MPB, on r2SCAN with the gap of HSE06 predicts that Ti3Sn7O20 (Cmmm) has a smallest centre-to-centre separation of a waveguide pair at λ = 633 nm of 930 nm.